(3 NH₂ + 1 NH₃) per 4 top Al atoms on AlN(0001), reaction N-H* + RuO4 → N-RuO3(OH)*, surface cell area 1.00 nm² / r²SCAN+rVV10 (remark: the polar slab has an unscreened field) / Bader charge of the reacting N atom at the transition state: -1.54 e / Bader charge of the reacting H atom at the transition state: 0.56 e / Bader charge of the reacting Ru atom at the transition state: 2.31 e / Bader charge of the reacting O atom at the transition state: -0.93 e
amorphous Al2O3 with 7.2 OH per nm², reaction C6H6N* + H2 → aniline + H* at a full inhibitor layer of aniline (bound by aniline + OH* → C6H6N* + H2O; 4.5 per nm²), 1.11 nm² cell / r²SCAN+rVV10 (remark: one patch of a glass that a learned potential made; the slab has a lower form) / Bader charge of the reacting N atom at the transition state: -1.41 e
amorphous Si3N4 with 4.3 NH2 and 4.3 NH per nm², reaction N-H* + Ru(EtCp)2 → N-Ru(EtCp)* + EtCpH (Ru(EtCp)2 = bis(ethylcyclopentadienyl)ruthenium) at a full inhibitor layer of benzotriazole (bound by benzotriazole + NH2* → C6H4N3* + NH3; 3.4 per nm²), less one molecule per cell,, 1.16 nm² cell / r²SCAN+rVV10 (remark: one patch of a glass that a learned potential made; the slab has a lower form) / Bader charge of the reacting N atom at the transition state: -1.65 e / Bader charge of the reacting H atom at the transition state: 0.32 e / Bader charge of the reacting Ru atom at the transition state: 0.80 e / Bader charge of the reacting C atom at the transition state: -0.16 e
clean Mo(110), reaction Mo(NMe2)4 → Mo(NMe2)3* + NMe2* (Mo(NMe2)4 = tetrakis(dimethylamido)molybdenum) at a full inhibitor layer of acetic acid (bound by AcOH → C2H3O* + O* + ½ H2; 3.9 per nm²), less one molecule per cell,, surface cell area 1.54 nm² / r²SCAN+rVV10 / Bader charge of the reacting N atom at the transition state: -1.17 e